Task: estimate the MACE-MPA-0 (machine-learned potential) result for the magnesium cadmium zinc oxide Mg2CdZnO4 [P4/mmm, tetragonal].
Answer: compression modulus 146 GPa

Task: estimate the SevenNet-l3i5 (machine-learned potential) result for Ge13Si [R3m, rhombohedral].
Answer: compression modulus 64 GPa

Task: estimate the SevenNet-l3i5+D3(BJ) (machine-learned potential) result for GeSi3O8 [P2/m].
Answer: compression modulus 270 GPa

Q: What does PET-OMAD-S+D3(BJ) (machine-learned potential) give for the yttrium indium nitride Y5InN6 [C2/m, monoclinic]?
A: The compression modulus is 170 GPa.

Task: estimate the PET-OMat-S (machine-learned potential) result for the scandium iron cobalt oxide Sc2FeCoO6 [R3, rhombohedral].
Answer: compression modulus 176 GPa

Q: What does r²SCAN give for the scandium indium nitride ScInN2 [P4/mmm, tetragonal]?
A: The compression modulus is 199 GPa.

Q: What does rigid-ion Morse (force field) give for SnGe2O6 [C2, monoclinic]?
A: The compression modulus is 9 GPa.

Task: estimate the SevenNet-l3i5 (machine-learned potential) result for the niobium molybdenum nitride NbMoN2 [P-6m2, hexagonal].
Answer: compression modulus 321 GPa

Q: What does PET-MAD-S 1.6+D3(BJ) (machine-learned potential) give for Mg3CdSSeTe2 [Pmm2, orthorhombic]?
A: The compression modulus is 45 GPa.

Task: estimate the MACE-MPA-0 (machine-learned potential) result for WGeSi [I4mm, tetragonal].
Answer: compression modulus 214 GPa

Task: estimate the PET-MAD-S 1.6 (machine-learned potential) result for L12-ordered Cu3Ag.
Answer: compression modulus 122 GPa

Q: What does PET-MAD-S 1.6 (machine-learned potential) give for the yttrium aluminum tin germanide Y2AlSnGe2 [C2/m, monoclinic]?
A: The compression modulus is 73 GPa.

Q: What does MACE-MPA-0 (machine-learned potential) give for the yttrium cobalt silver antimonide Y2CoAgSb2 [R3m, rhombohedral]?
A: The compression modulus is 77 GPa.

Q: What does PET-OMat-S (machine-learned potential) give for SnSi5C6 [P3m1, trigonal]?
A: The compression modulus is 184 GPa.

Task: estimate the MACE-MPA-0 (machine-learned potential) result for Cs3BrI2 [Cmmm, orthorhombic].
Answer: compression modulus 10 GPa

Task: estimate the PBE result for zinc metasilicate [Imm2, orthorhombic].
Answer: compression modulus 194 GPa
Experiment gives ZnSiO3 (clinopyroxene P21/c) a bulk modulus of 68 GPa (high-pressure phase).